TiIrSi (Pnma), (010) face, film thickness 7.7 Å; PET-MAD-S 1.6 (machine-learned potential); γ_surf: 2.8 J/m2
MoSi2-type Hf₂Cu (I4/mmm), (110) face, film thickness 11.0 Å; r2SCAN+rVV10 (remark: doubtful: it includes the strain energy of another functional's geometry); γ_surf: 2.3 J/m2
TiO2(B) (C2/m), (100) surface, 11.7 Å film; PBEsol; γ_surf: 0.8 J/m2; vs expt.: TiO2 (rutile, P42/mnm): mean surface energy = 2.2 J/m² (anhydrous surface)
R-niobium(V) oxide, (100) face, film thickness 12.9 Å; PBEsol; γ_surf: 0.8 J/m2
CoCu (P6̄m2), (112̄0) face, film thickness 4.9 Å; PBEsol; γ_surf: 2.3 J/m2
BaSi₂ (barium disilicide) (P6/mmm), (112̄0) face, film thickness 8.2 Å; PET-OMAD-S (machine-learned potential); γ_surf: 0.5 J/m2
GeSnO₄ (Cmmm), (010) face, film thickness 13.3 Å; PBE; γ_surf: 0.9 J/m2
NiMoP2 (P63/mmc), (10-10) surface, 11.6 Å film; r2SCAN (remark: doubtful: it includes the strain energy of another functional's geometry); γ_surf: 1.8 J/m2
SrGaSiH (P3m1), (112̄0) face, film thickness 6.3 Å; rSCAN (remark: doubtful: it includes the strain energy of another functional's geometry); γ_surf: 0.9 J/m2
B1 cesium chloride, (001) face, film thickness 10.4 Å; PET-OMat-S (machine-learned potential); γ_surf: 0.1 J/m2
PdSi (palladium monosilicide) (Pmmn), (001) face, film thickness 10.0 Å; vdW-DF (remark: doubtful: it includes the strain energy of another functional's geometry); γ_surf: 0.9 J/m2
TiNbSi4 (Amm2), (010) surface, 3.5 Å film; r2SCAN; γ_surf: 2.1 J/m2
ZrTiO₄ (zirconium titanate) (Pmc2₁), (110) face, film thickness 3.6 Å; MACE-MPA-0 (machine-learned potential) (remark: doubtful); γ_surf: 0.4 J/m2
TaRu₃ (Pm3̄m), (111) face, film thickness 4.5 Å; r2SCAN; γ_surf: 2.4 J/m2
beta-silicon nitride, (0001) face, film thickness 4.4 Å; LDA (remark: doubtful: it includes the strain energy of another functional's geometry); γ_surf: 3.2 J/m2; vs expt.: Si3N4 (phase not stated): mean surface energy = 1.8 J/m² (powder, clean, not oxidised)
PtNiGeSi (Pmc2₁), (010) face, film thickness 6.0 Å; revPBE (remark: doubtful: it includes the strain energy of another functional's geometry); γ_surf: 1.5 J/m2